Simulation summary

As1 F6 Tl1 [No. 148] was studied in LDA, where its average ε_∞ equals 2.469, its n_∞ (orientational average) equals 1.571 and its Δn (n_e − n_o) equals 0.023.
Within rev-vdW-DF2, Ge1 Li2 S4 Zn1 [No. 121] (remark: doubtful) is found to have a CBM effective mass of 0.27 m0.
Within HSEsol, Al2 As3 Na6 P1 [No. 8] (remark: doubtful: it includes the strain energy of another functional's geometry) is found to have a Na3AlAs2–Na3AlP2 mixing energy (Ibam endmembers as reference) of 0.748 meV/atom.
Within HISS+SOC, Zn2GeSiN4 [I-42m] is found to have a theoretical smallest direct gap of 4.193 eV.
Pd3 Pt4 Si1 [No. 139] was studied in HSE06, where its lowest zone-centre optic mode frequency (negative when imaginary) equals 70.66 cm⁻¹.
As1 In5 P3 Sb1 [No. 8] was studied in PET-MAD-S 1.6 (machine-learned potential), where its lowest zone-centre optic mode frequency (negative when imaginary) equals 46.94 cm⁻¹.
Ba2 O1 S1 [No. 166] was studied in DD-RSH-CAM, where its theoretical smallest direct gap equals 3.910 eV.
Within HSE06, F6 In1 P1 V1 [No. 143] is found to have an average volume per atom of 23.6 Å^3/atom.
O1 Zr3 [No. 167] was studied in MS0, where its N(E) within ~0.4 eV of E_F equals 0.530 states/eV per atom.
C1 Nb1 Si1 Zr1 [No. 186] was studied in HSE06, where its N(E) within ~0.2 eV of E_F equals 0.421 states/eV per atom.
Al4 C1 O4 [No. 36] was studied in LDA, where its theoretical smallest direct gap equals 3.895 eV.
Be1 Cd1 O2 [No. 31] was studied in HSE06, where its theoretical smallest direct gap equals 2.837 eV.
Within PET-OMAD-S (machine-learned potential), SiSn [P63mc] (-2% biaxial strain in the (0001) plane) is found to have a ΔE vs. the undeformed cell of 8.359 meV/atom and a mean in-plane stress (negative in compression) of -2.540 GPa.
Within WC, MgNi2Ga [P4/mmm] is found to have a theoretical band gap E_g of 0.00 eV.
Within r2SCAN, Ag1 P1 S1 [No. 62] (3 GPa) is found to have a theoretical smallest direct gap of 0.559 eV.
Within LDA, MnC2N2SeS [Cm] (remark: not the ground state) is found to have a largest local spin magnetic moment μ_spin of 4.560 Bohr magnetons.